β-Si$_3$N$_4$(10$\bar{1}$0) with surface group densities of 4.5 nm⁻² for NH$_2$ and 4.5 nm⁻² for NH, etch step (*N)SiF3 + HF(g) + NH3(g) → *NH + NH3(g) + SiF4(g) (HF breaking the last Si-N back bond, with NH3 as the proton's relay; once the site has reacted with 2 HF; the site also has a dative bond to *NH2), computational cell spanning 1.32 nm² in the surface plane by r2SCAN+rVV10 (remark: not checked against measurements) → coadsorption energy E$_{coads}$ of both reactant molecules (negative = bound) -1.55 eV, ΔE$_{rxn}$ with reactants and products at infinite separation -0.40 eV, ΔE (separated reactants → adsorbed products) -2.06 eV, energy to remove the two co-adsorbed product molecules to the gas phase 1.66 eV
amorphous SiO$_2$ surface with 1.4 free OH/nm², etch step (*O)3Si(OH) + HF(g) + H2O(g) → (*O)2SiF(OH) + *OH + H2O(g) (HF breaking the Si-O back bond, with H2O as the proton's relay), scission of the 1.66 Å bond at the Si with starting Si-O bonds of 1.62, 1.64, 1.64 and 1.66 Å, in-plane cell area 1.45 nm² by HSE06-D3(BJ)//r2SCAN+rVV10 (remark: not checked against measurements; one patch of a glass that a learned potential made; one site of one small amorphous model; the surface is metastable, as it has a lower form) → coadsorption energy E$_{coads}$ of both reactant molecules (negative = bound) -1.16 eV, ΔE$_{rxn}$ with reactants and products at infinite separation -2.13 eV, net energy change from separated reactants to separated products at the best site located -2.21 eV, ΔE (separated reactants → adsorbed products) -2.75 eV, energy required to desorb the volatile reaction product 0.61 eV
Ge(100)-(2×1), with one OH and one H on each dimer, and every OH on the same side of the row, etch step (*Ge)2(*GeH)Ge(OH) + HF(g) + H2O(g) → (*Ge)2GeF(OH) + *GeH2 + H2O(g) (HF breaking the Ge-Ge dimer bond, with H2O as the proton's relay), at the Ge that starts bonded to O at 1.80, Ge at 2.44, Ge at 2.45 and Ge at 2.51 Å, whose 2.51 Å bond breaks, 1.28 nm² cell by HSE06-D3(BJ)//r2SCAN+rVV10 (remark: not checked against measurements) → coadsorption energy E$_{coads}$ of both reactant molecules (negative = bound) -1.48 eV, ΔE$_{rxn}$ with reactants and products at infinite separation -0.42 eV, ΔE (separated reactants → adsorbed products) -0.97 eV, energy required to desorb the volatile reaction product 0.55 eV
zinc-blende ZnS (110) carrying a H$_2$S per top Zn, a third of them as dissociated SH and H, etch step *Zn + *SH + HF(g) + NH3(g) → *Zn-F + H2S(g) + NH3(g) (HF turning SH into H2S, with NH3 as the proton's relay), simulation cell with a 1.22 nm² cross-section parallel to the surface by HSE06-D3(BJ)//r2SCAN+rVV10 (remark: not checked against measurements) → coadsorption energy of the two molecules before reaction (negative = bound) -1.29 eV, ΔE (separated reactants → separated products) 0.28 eV
Si0.5Ge0.5(100)-(2×1), with one H on each dimer atom, etch step (*GeH)(*Si)2Si(OH) + H2O(g) + H2O(g) → (*Si)2Si(OH)2 + *GeH2 + H2O(g) (H2O breaking the Si-Ge dimer bond, with a second H2O as the proton's relay), at the Si that starts bonded to O at 1.66, Si at 2.35, Si at 2.36 and Ge at 2.47 Å, whose 2.47 Å bond breaks, 1.22 nm² cell by r2SCAN+rVV10 (remark: not checked against measurements; one random arrangement of the alloy) → coadsorption energy E$_{coads}$ of both reactant molecules (negative = bound) -0.92 eV, ΔE$_{rxn}$ with reactants and products at infinite separation -1.03 eV, ΔE (separated reactants → adsorbed products) -1.36 eV, energy required to desorb the volatile reaction product 0.33 eV